formula & space group & functional & remark & mean distance from the As site to its first shell of neighbours [Å] \\
\hline
ordered Ta$_{0.5}$Nb$_{0.5}$AsO$_{5}$ & Pm, monoclinic & r2SCAN & doubtful: the result may have an error that comes from the set-up or the analysis & 1.822 \\
TaAsO & C2/m, monoclinic & PBEsol & - & 2.624 \\
LaCoAs$_{3}$ & C2/m, monoclinic & PBEsol & - & 2.417 \\
AlBAs2 & P3m1 & r2SCAN & doubtful: the result may have an error that comes from the set-up or the analysis & 2.262 \\
Al3B5As8 & Pm & PBE+D3(BJ) & - & 2.061 \\